First-principles data

Formula	Space group	System	Method	Remark	Result	lab value
VTiSi	I4/mmm	-	HSE06 hybrid DFT	-	electronic DOS in a window of about ±0.2 eV centered on the Fermi energy 0.536 states/eV per atom	-
tetragonal Ga$_{2}$Hf$_{2}$La	I4/mmm, no. 139	-	r2SCAN meta-GGA	-	electronic DOS in a window of about ±0.2 eV centered on the Fermi energy 1.098 states/eV per atom	-
LaRuIn5	P4/mmm	-	MS1	-	electronic DOS in a window of about ±0.2 eV centered on the Fermi energy 0.403 states/eV per atom	-
L12 yttrium trialuminide	-	-	DFT-LDA	-	electronic DOS in a window of about ±0.2 eV centered on the Fermi energy 0.326 states/eV per atom; mean magnitude of the group velocity on the Fermi surface 7.685 10⁵ m/s	-
Zr2Sn	I4/mmm	-	HSE06 hybrid DFT	-	electronic DOS in a window of about ±0.2 eV centered on the Fermi energy 0.385 states/eV per atom; mean magnitude of the group velocity on the Fermi surface 3.357 10⁵ m/s; G$_{Hill}$ 63.52 GPa; aggregate Young's modulus Y (VRH) 160.7 GPa; C11 169.0 GPa; C12 104.4 GPa	-
rhombohedral In$_{3}$Ba$_{2}$Ge	R$\bar{3}$m, no. 166	-	HSE06 hybrid DFT	-	electronic DOS in a window of about ±0.2 eV centered on the Fermi energy 0.380 states/eV per atom; G$_{Hill}$ 26.88 GPa; aggregate Young's modulus Y (VRH) 65.13 GPa; C11 78.23 GPa; C12 21.67 GPa; C13 20.47 GPa	-
1T-hafnium ditelluride	-	at p = 1 GPa	rev-vdW-DF2	-	electronic DOS in a window of about ±0.2 eV centered on the Fermi energy 0.229 states/eV per atom; mean magnitude of the group velocity on the Fermi surface 4.145 10⁵ m/s	-
orthorhombic Rh$_{2}$TaB$_{4}$	Immm, no. 71	uniaxially strained by +1.5% along [001]	DFT-LDA	-	electronic DOS in a window of about ±0.2 eV centered on the Fermi energy 0.224 states/eV per atom; energy relative to the unstrained structure 2.890 meV/atom; axial stress under uniaxial loading (tensile positive) 6.684 GPa	-
tetragonal CuZr$_{2}$Hf	P4/mmm, no. 123	-	optB88-vdW	-	electronic DOS in a window of about ±0.2 eV centered on the Fermi energy 0.807 states/eV per atom; mean magnitude of the group velocity on the Fermi surface 2.928 10⁵ m/s	-
VMo2AlN4	P3m1	-	AM05	-	electronic DOS in a window of about ±0.2 eV centered on the Fermi energy 0.556 states/eV per atom	-
Fe2Pd2Al	R-3m	-	DFT-LDA	-	electronic DOS in a window of about ±0.2 eV centered on the Fermi energy 0.933 states/eV per atom; degree of spin polarisation around E$_{F}$ -57.63 %; largest atomic spin magnetic moment 2.593 μ_B	-
A15 Nb$_{3}$Sb	-	at p = 2 GPa	OFR2	-	electronic DOS in a window of about ±0.2 eV centered on the Fermi energy 0.554 states/eV per atom	-
rhombohedral AlPt$_{3}$Hf$_{2}$	R$\bar{3}$m, no. 166	-	DFT (PBEsol)	-	electronic DOS in a window of about ±0.2 eV centered on the Fermi energy 0.895 states/eV per atom; G$_{Hill}$ 84.93 GPa; aggregate Young's modulus Y (VRH) 224.9 GPa; C11 406.2 GPa; C12 133.0 GPa; C13 113.7 GPa	-
tetragonal In$_{3}$AuSc$_{4}$	P4/mmm, no. 123	-	AM05	-	electronic DOS in a window of about ±0.2 eV centered on the Fermi energy 0.969 states/eV per atom	-
tetragonal Ga$_{3}$Co$_{4}$Ge	P4/mmm, no. 123	-	DFT-LDA	-	electronic DOS in a window of about ±0.2 eV centered on the Fermi energy 0.702 states/eV per atom; degree of spin polarisation around E$_{F}$ 18.44 %; largest atomic spin magnetic moment 0.450 μ_B	-
NbIrCuAl	F-43m	on the lattice of NbCoCuAl	DFT (PBEsol)	-	electronic DOS in a window of about ±0.2 eV centered on the Fermi energy 0.291 states/eV per atom; mean magnitude of the group velocity on the Fermi surface 2.004 10⁵ m/s	-
MgTi2Zr	P4mm	-	HSE06 hybrid DFT	-	electronic DOS in a window of about ±0.2 eV centered on the Fermi energy 0.578 states/eV per atom	-
tetragonal AlCuTa	I4mm, no. 107	-	r²SCAN+SOC	-	electronic DOS in a window of about ±0.2 eV centered on the Fermi energy 0.399 states/eV per atom; mean magnitude of the group velocity on the Fermi surface 5.249 10⁵ m/s	-
trigonal PtHfSSe$_{3}$	P3m1, no. 156	at p = 3 GPa	DFT-LDA	-	electronic DOS in a window of about ±0.2 eV centered on the Fermi energy 0.152 states/eV per atom	-
tetragonal In$_{5}$ZnY	P4/mmm, no. 123	-	HSE06 hybrid DFT	-	electronic DOS in a window of about ±0.2 eV centered on the Fermi energy 0.329 states/eV per atom	-
hexagonal Mn$_{3}$Ge	P6$_{3}$/mmc, no. 194	+2.4% (0001) biaxial strain	r²SCAN+rVV10	-	electronic DOS in a window of about ±0.2 eV centered on the Fermi energy 0.747 states/eV per atom; degree of spin polarisation around E$_{F}$ -41.38 %; largest atomic spin magnetic moment 3.647 μ_B	unstrained Mn3Ge (hexagonal, P63/mmc): ordered moment 2 μB (for Mn, neutron diffraction)
NiAs-type titanium monoselenide	P6$_{3}$/mmc, no. 194	-1% (11$\bar{2}$0) biaxial strain	rVV10	-	electronic DOS in a window of about ±0.2 eV centered on the Fermi energy 0.709 states/eV per atom; mean magnitude of the group velocity on the Fermi surface 2.217 10⁵ m/s; energy relative to the unstrained structure 2.138 meV/atom; half-trace of the in-plane stress tensor (compression negative) -1.907 GPa	-
tetragonal Al$_{3}$Cu$_{4}$Hf	P4/mmm, no. 123	-	DFT (PBEsol)	-	electronic DOS in a window of about ±0.2 eV centered on the Fermi energy 0.291 states/eV per atom; G$_{Hill}$ 63.03 GPa; aggregate Young's modulus Y (VRH) 163.8 GPa; C11 241.4 GPa; C12 66.13 GPa; C13 105.0 GPa	-
rhombohedral arsenic	-	-3% [11$\bar{2}$0] uniaxial strain, lateral dimensions fixed	HSE06+D3(BJ)	-	electronic DOS in a window of about ±0.2 eV centered on the Fermi energy 0.056 states/eV per atom; energy relative to the unstrained structure 10.27 meV/atom; axial stress under uniaxial loading (tensile positive) -5.442 GPa	-
orthorhombic V$_{5}$Si	Cmmm, no. 65	-	optB86b-vdW	-	electronic DOS in a window of about ±0.2 eV centered on the Fermi energy 0.999 states/eV per atom	-
cubic Cu$_{3}$SbS$_{4}$	P$\bar{4}$3m, no. 215	uniaxially strained by +2.4% along [111]	DFT-LDA	-	electronic DOS in a window of about ±0.2 eV centered on the Fermi energy 0.296 states/eV per atom	-
rhombohedral Ga$_{2}$In$_{2}$NAs$_{3}$	R3m, no. 160	-	DFT (PBEsol)	-	electronic DOS in a window of about ±0.2 eV centered on the Fermi energy 0.146 states/eV per atom	-
trigonal Al$_{4}$N$_{3}$P	P3m1, no. 156	at p = 3 GPa	HSE06 hybrid DFT	-	electronic DOS in a window of about ±0.2 eV centered on the Fermi energy 0.018 states/eV per atom	-
cubic Sn$_{2}$CuPd	Fm$\bar{3}$m, no. 225	-	DFT-LDA	-	electronic DOS in a window of about ±0.2 eV centered on the Fermi energy 0.472 states/eV per atom; mean magnitude of the group velocity on the Fermi surface 9.290 10⁵ m/s; C11 114.3 GPa; C12 111.3 GPa; C44 -5.93 GPa	-
Al3InSe4	Pm-3m	+1.6% uniaxial strain along [110]	r2SCAN meta-GGA	doubtful	electronic DOS in a window of about ±0.2 eV centered on the Fermi energy 0.462 states/eV per atom	-
trigonal MoTa$_{2}$	P$\bar{3}$m1, no. 164	-	HSE06 hybrid DFT	-	electronic DOS in a window of about ±0.2 eV centered on the Fermi energy 0.812 states/eV per atom; G$_{Hill}$ 45.59 GPa; aggregate Young's modulus Y (VRH) 128.3 GPa; C11 278.5 GPa; C12 189.9 GPa; C13 216.9 GPa	-
orthorhombic InAgSr	Imm2, no. 44	-	LDA (VWN)	-	electronic DOS in a window of about ±0.2 eV centered on the Fermi energy 0.578 states/eV per atom	-